Calculated properties

ωB97M-V/C-PCM//B3LYP-D4 predicts that acidic Ti–O hydrolysis (cluster: Ti(OH)3-OTi(OH)3, model for: TiO2, etchant: aq. H3O⁺) (hydrolysis reaction, 6 additional explicit waters, etchant concentration 1 mol/L) (remark: this method missed its lab check; includes the metal's uptake of water; the metal may hold too few waters; forms with a further bridge, which can be much lower, were left out) has a Gibbs energy of the reactant complex relative to the separated reactants (25 °C) of -49.4 kJ/mol, a Gibbs energy of the transition state relative to the separated reactants (Ti-O breaks, 25 °C) of 5.7 kJ/mol and a Gibbs energy of the product complex relative to the separated reactants (25 °C) of -12.4 kJ/mol.
DFT-HSE06 predicts that beryllium at the aluminum position in alpha-alumina in R-3c, rhombohedral (charge +2, spin 3/2, about C3 symmetry, nucleus: Al with 6 O at 1.85 to 1.97 Å, 3.41 Å from the atom with the most spin, mean of 3 alike) has a quadrupole coupling eQVzz/h of ²⁷Al of 1.95 MHz, a field-gradient asymmetry η of 0.68, a net spin on the atom (in its Voronoi cell) of 0.000 electrons, a net s spin on the atom (in its PAW sphere) of -0.001 electrons and a net p spin on the atom (in its PAW sphere) of -0.001 electrons.
rev-vdW-DF2 predicts that the reaction Al(N(CH3)2)2Br* → Al(N(CH3)2)Br* + N(CH3)2* on Al-terminated D023-ZrAl3(110) (remark: this method puts whole depositions too far uphill) has a reaction energy (each species adsorbed separately) of -0.34 eV.
optB88-vdW//rev-vdW-DF2 predicts that the reaction Ni(iPr-amd)2* → Ni(iPr-amd)* + iPr-amd* on Al/Ni-terminated NiAl(110) precovered with 1.8 CH3CH(CH2)CH3 per nm² (1.64 nm² cell, iPr-amd: N,N'-diisopropylacetamidinate) (remark: the same calculation in rev-vdW-DF2 missed its lab check on clean surfaces' barriers; the barrier may be far too high, as the path may not begin at the reactant's lowest pose; the surface itself rearranges; the layer rearranges into a higher form than its reference, and a lower one may exist; any barrier to entering the layer is left out) has an energy of the transition state relative to the gas-phase reactant of -0.81 eV.
r2SCAN + harmonic transition-state theory predicts that Cl migration by the interstitial mechanism in NbB2 in P6/mmm (in the fastest direction, along [001], under 1 bar of Cl2, as if the solution stayed dilute and no compound formed) (remark: not checked against measurements; the real crystal is probably full of vacancies, unlike this ideal one; the small cell strains the interstitial, raising its energy; the small cell strains the saddle, raising its energy) has a log10 of the permeability in atoms/(m s) (100 °C) of -145.6, a log10 of the permeability in atoms/(m s) (400 °C) of -72.9 and a log10 of the permeability in atoms/(m s) (800 °C) of -39.2.
HISS gives an As• site back-bonded to two Ga and one As, near the interface of Al2O3 grown on As-terminated GaAs(001) (1.2 Å into the GaAs from interface 1, the upper As-terminated (001) face of GaAs against Al2O3, total charge 0, reaction: As• + HF → As-F + H) (remark: one path at one site in one model; the dangling bond's spin starts on another atom; the released atom ends up bonded, not free; an end point may not be fully relaxed; more than one step, with one saddle converged; the path dips below its end; not checked against measurements) a reverse barrier of 1.14 eV.
DFT-r2SCAN gives an In atom (bonded to 6 O; 3.27 Å from the defect) at an O vacancy holding two H (charge +2; as one H on metal and a hydroxyl; the missing O was bonded to 1 In, 1 Ga and 2 Zn; nearest metals Zn at 1.9 Å, Zn at 2.0 Å, Ga at 2.2 Å, In at 2.4 Å and Ga at 3.5 Å) in In-Ga-Zn oxide (amorphous, 1:4:1 metal atomic ratio) (remark: not checked against measurements; a learned potential made the glass; the structure isn't a minimum in HSE06; without the cell's charged background, about 0.2 eV higher per unit of positive charge; with the core hole its sign may differ) an initial-state In 1s binding-energy shift (relative to its element's mean in the defect-free film) of 0.38 eV and an initial-state In 1s binding-energy shift (relative to the same atom without the defect) of 0.08 eV.
LAK ΔSCF on r2SCAN geometries gives a Ga atom (with a share of the trapped electrons; neighbours O at 1.86, 1.91 and 1.93 Å; nearest metal Ga at 2.43 Å; 2.82 Å from the defect) at an O vacancy holding one H (charge -1; as H on metal; the missing O was bonded to 1 Ga and 3 Zn; nearest metals Zn at 1.9 Å, Zn at 2.0 Å, Ga at 2.1 Å, Zn at 2.7 Å and Ga at 2.8 Å) in In-Ga-Zn oxide (amorphous, 1:3:6 metal atomic ratio) (remark: not checked against measurements; a learned potential made the glass; metals trap two of the electrons, and in HSE06 such forms are almost never as stable as charge +1; without the cell's charged background, about 0.2 eV higher per unit of positive charge) a core-level Ga 2p binding-energy shift (relative to its element's mean in the defect-free film) of -0.28 eV.
RPBE predicts that Ti diffusion along the coincidence interface of Mo(110) with Ta-terminated WC-type TaN(0001) (matched at 15:14 surface cells, rotated by 0.4°, TaN strained by 1.4% and -0.7%) (remark: the same calculation in r2SCAN missed its lab check; an idealized interface) has a segregation energy from its most stable site in bulk Mo (negative if bound) of 0.11 eV.
LAK on r2SCAN geometries predicts that an O atom (bonded to 2 Ga and 1 Zn; 2.74 Å from the defect) at an O vacancy (charge +2; the missing O was bonded to 1 Ga and 2 Zn; nearest metals Zn at 1.7 Å, Ga at 2.6 Å, Zn at 3.1 Å, Zn at 3.2 Å and Ga at 3.3 Å) in amorphous gallium zinc oxide with an atomic Ga:Zn ratio of 1:2 (remark: such values missed their lab check; a learned potential made the glass) has a quadrupole coupling C_Q of ¹⁷O of 2.87 MHz.
DFT-r2SCAN predicts that an extra Ir atom in densified amorphous SiO2 (charge +3, mean over cells' lowest sites) (remark: the glass is a bond-switching model) has a Bader charge of Ir of 1.49 e and a net spin moment of 0.0 μB.
PBEsol on rescaled r2SCAN geometries predicts that the C-F pair (interstitial C and F off-centre on a vacant Ir site) in Ir in Fm-3m (108-site supercell, 2.44 Å apart, sharing no host neighbours, C beside 5 Ir, F beside 3 Ir) (remark: not checked against measurements; may include binding to the vacancy beside F; the interaction reaches far, so further shells and periodic images may matter) has a binding energy (positive if they attract) of 1.035 eV.
DFT-r2SCAN predicts that interstitial Ta in beta-Si3N4 in P63/m (net spin 2 μB at charge +3 and 3 μB at charge +2) (remark: such energies were too low in their lab check) has a vertical emission energy if radiative (electron capture at charge +3) of 4.47 eV and a vertical photoionization energy (hole release from charge +3) of 0.52 eV.
DFT-HSE06 gives chromium at the zirconium position in baddeleyite (zirconia) (charge +1, spin 1/2, about C1 symmetry, nucleus: O with 1 Cr at 2.04 Å and 3 Zr at 2.19 to 2.34 Å, 2.04 Å from the atom with the most spin) a principal ¹⁷O hyperfine value (smallest in size) of 1.13 MHz, a principal ¹⁷O hyperfine value (middle in size) of -7.04 MHz, a principal ¹⁷O hyperfine value (largest in size) of 9.66 MHz and a core-polarization part of the isotropic ¹⁷O hyperfine coupling of -1.37 MHz.
DD-PBE0 on HSE06 geometries predicts that a lanthanum–scandium defect pair (La_{Hf}–Sc_{Hf}) in monoclinic hafnium oxide (charge -1, spin 1/2, about C1 symmetry, nucleus: La with 7 O at 2.23 to 2.47 Å, part of the defect, 2.35 Å from the atom with the most spin) (remark: this charge is never the stable one) has a net spin on the atom (in its Voronoi cell) of 0.025 electrons.
binary-encounter-Bethe (BEB) theory on Hartree-Fock orbitals with an ωB97M-V threshold predicts that gaseous Si(nPr)Cl2 (name: dichloro(propyl)silicon) (remark: this method missed its lab check) has a peak total electron-impact ionization cross section of 16.9 Å².